According to WC, the (0001) facet of In6 Pd2 Rh1 (space group P-3m1, #164) (10.8 Å thick) (remark: doubtful) has a mean density of states in a window of roughly ±0.2 eV centred on E_F of 0.494 states/eV per atom. At the optB88-vdW level, the (0001) facet of Au1 Pt2 Te3 (space group P-3m1, #164) (5.1 Å thick) shows a mean density of states in a window of roughly ±0.2 eV centred on E_F of 0.328 states/eV per atom. At the r2SCAN level, Ge4 La1 Sr1 (space group I-4m2, #119) shows a mean density of states in a window of roughly ±0.2 eV centred on E_F of 0.360 states/eV per atom. According to r²SCAN+SOC, the (101) surface of Nb5Te4 (space group I4/m) (13.7 Å film) has a mean density of states in a window of roughly ±0.2 eV centred on E_F of 0.542 states/eV per atom. According to BEEF-vdW, the (0001) facet of Ag1 Au3 Pd3 (space group P6₃/m, #176) (11.7 Å thick) has a mean density of states in a window of roughly ±0.2 eV centred on E_F of 0.627 states/eV per atom. According to LDA, the (11-20) facet of C2 In2 V1 Zr3 (space group P3m1, #156) (6.5 Å thick) has a mean density of states in a window of roughly ±0.2 eV centred on E_F of 0.751 states/eV per atom. According to TASK, the (100) facet of vanadium sesquioxide (space group C2/m, #12) (9.9 Å thick) has a mean density of states in a window of roughly ±0.2 eV centred on E_F of 0.467 states/eV per atom. According to HSE06, the (0001) facet of In3 Ti4 (space group P6₃/m, #176) (11.8 Å thick) has a mean density of states in a window of roughly ±0.2 eV centred on E_F of 0.611 states/eV per atom. According to HSE06, the (100) surface of Mn2Ni4Zn3 (space group C2/m) (11.2 Å film) has a mean density of states in a window of roughly ±0.2 eV centred on E_F of 0.332 states/eV per atom, a spin polarization near E_F of -19.27 % and a largest on-site spin moment of 4.234 Bohr magnetons. According to r2SCAN, the (001) facet of Mo5 Nb6 Ru1 (space group Immm, #71) (6.8 Å thick) has a mean density of states in a window of roughly ±0.2 eV centred on E_F of 1.152 states/eV per atom. According to r2SCAN, the (100) facet of Cd4 Hg1 O5 (space group C2/m, #12) (9.6 Å thick) has a mean density of states in a window of roughly ±0.2 eV centred on E_F of 0.222 states/eV per atom. At the PBEsol level, the (001) surface of In3Te (space group Pnma) (12.9 Å film) (remark: doubtful) shows a mean density of states in a window of roughly ±0.2 eV centred on E_F of 0.378 states/eV per atom. According to r2SCAN, S2 Se2 V5 (space group C2/m, #12) has a mean density of states in a window of roughly ±0.2 eV centred on E_F of 0.645 states/eV per atom. According to BEEF-vdW, the (11-20) facet of Al1 C2 Cr4 In1 (space group P-6m2, #187) (7.2 Å thick) (remark: doubtful) has a mean density of states in a window of roughly ±0.2 eV centred on E_F of 0.777 states/eV per atom, a spin polarization near E_F of 14.29 % and a largest on-site spin moment of 2.468 Bohr magnetons. At the HSE12s+SOC level, Ni2CuSb (space group Fm-3m) shows a mean density of states in a window of roughly ±0.2 eV centred on E_F of 0.318 states/eV per atom and an average Fermi velocity of 9.897 10⁵ m/s. According to PBEsol, a (110)-oriented film of Fe2 Mn1 Ni2 Pd1 (~7 Å thick, indexed on the ordered crystal's axes, outermost Mn replaced by Pt) has a mean density of states in a window of roughly ±0.2 eV centred on E_F of 1.055 states/eV per atom, a spin polarization near E_F of -55.05 % and a largest on-site spin moment of 3.125 Bohr magnetons. According to optB88-vdW, Ir1 Pd1 Si2 (space group Pmc2₁, #26) has a mean density of states in a window of roughly ±0.2 eV centred on E_F of 0.216 states/eV per atom. At the r2SCAN level, the (110) facet of Cu1 Ni4 Pt5 (space group P4/mmm, #123) (7.6 Å thick) shows a mean density of states in a window of roughly ±0.2 eV centred on E_F of 0.835 states/eV per atom, a spin polarization near E_F of -48.41 % and a largest on-site spin moment of 1.170 Bohr magnetons. At the HSE06 level, a (001)-oriented film of Al1 La3 Mg1 (film thickness ca. 11 Å, Miller indices {110} in the underlying tetragonal lattice, Lu substitution at the outermost La positions) shows a mean density of states in a window of roughly ±0.2 eV centred on E_F of 0.722 states/eV per atom. At the r2SCAN level, the (10-10) facet of Ge2 Pd6 Sb1 (space group P-62m, #189) (6.2 Å thick) shows a mean density of states in a window of roughly ±0.2 eV centred on E_F of 0.312 states/eV per atom. According to HSEsol, the (10-10) facet of Ir1 Ru2 Sc3 (space group P-3m1, #164) (3.9 Å thick) has a mean density of states in a window of roughly ±0.2 eV centred on E_F of 0.420 states/eV per atom. According to HSE12s, the (010) facet of Mo6 Nb1 W3 (space group P2₁/m, #11) (6.7 Å thick) has a mean density of states in a window of roughly ±0.2 eV centred on E_F of 0.712 states/eV per atom. According to HSE12, the (100) facet of Cu2 Pd5 Ti1 (space group I4/mmm, #139) (9.8 Å thick) has a mean density of states in a window of roughly ±0.2 eV centred on E_F of 0.222 states/eV per atom. According to HSE06, the (101) facet of Au1 Ca4 Pt1 (space group P4/mmm, #123) (16.2 Å thick) has a mean density of states in a window of roughly ±0.2 eV centred on E_F of 0.341 states/eV per atom.